Simulation summary

bare TiSi₂ (001) substrate (C54 phase), surface Ti atom (bonded to 8 Si, and to Xe of the adsorbate; 0.1 Å below the adsorbate-free surface's top heavy atom) beside reacted XeF2 (split into Xe (on Ti) and 2 × F (on Ti)), coverage 0.64 per nm² / PBEsol ΔSCF on r2SCAN+rVV10 geometries (remark: its lab check passed, but had no case like this; the thin slab distorts; the surface is metastable, as it has a lower form; other products may be lower) / Ti 2p3/2 CLS relative to the substrate component: 0.32 eV
bare TiN(100) surface, surface Ti atom (bonded to 5 N, and to N of the adsorbate; 0.1 Å below the adsorbate-free surface's top heavy atom; one of 2 alike) beside the adsorbed product of the step Hf(NMe2)4 → Hf(NMe2)3* + NMe2*, coverage 0.86 per nm² / r2SCAN ΔSCF on r2SCAN+rVV10 geometries (remark: its lab check passed, but had no case like this; the program warned about the relaxation's electronic state; the product may have lower forms) / Ti 2p3/2 CLS relative to the substrate component: -0.04 eV / initial-state component of the Ti 2p3/2 binding energy shift with respect to the substrate line: -0.04 eV / screening component of the substrate-referenced titanium 2p3/2 binding-energy shift: 0.00 eV